Li4Pd2Sn (R-3m)
functional: r²SCAN+rVV10
bulk modulus: 57 GPa

Ba4IrO6 (R-3c)
functional: r²SCAN
bulk modulus: 88 GPa

NdNiGa (Pnma)
functional: r²SCAN
bulk modulus: 85 GPa

Sc4AsS3 (I4/mmm)
functional: r²SCAN+rVV10
bulk modulus: 104 GPa